{"formula": "bare Mo(110) versus amorphous SiO2 with 4.1 OH per nm²", "case": "initial uptake of (cyclopentadienyl)indium with no inhibitor, precursor at 10 Pa", "xc": "transition-state theory on r²SCAN+rVV10 (no better than guessing on published processes)", "remark": "this method missed its lab check on sticking probabilities; first steps on ideal surfaces, not a film's selectivity; one patch of a glass that a learned potential made; the reference surface relaxed to a lower form; the slab has a lower form; this approach missed its lab check on selectivity; uptake on Mo(110) may be too high", "log10 of the uptake rate on Mo(110) over that on SiO2 (150 °C)": 2.7, "log10 of the uptake rate on Mo(110) over that on SiO2 (250 °C)": 2.8, "log10 of the uptake rate on Mo(110) over that on SiO2 (350 °C)": 2.8}